Computed values

Compound; Space group; Functional; V/N [Å^3/atom]
AlNbCl₈; P4₁, No. 76; r2SCAN+rVV10; 29.6